## homogeneous gas-phase silylation step TaI<sub>5</sub> + Si<sub>2</sub>H<sub>6</sub> → Ta(SiH<sub>3</sub>)I<sub>4</sub> + SiH<sub>3</sub>I
ωB97M-V//ωB97X-D3(BJ) results
remark: not checked against measurements
ΔG<sub>rxn</sub> (100 °C, 1 bar): 9.0 kJ mol⁻¹
ΔG<sub>rxn</sub> (200 °C, 1 bar): 7.9 kJ mol⁻¹
ΔG<sub>rxn</sub> (300 °C, 1 bar): 6.8 kJ mol⁻¹
ΔG<sub>rxn</sub> (400 °C, 1 bar): 5.8 kJ mol⁻¹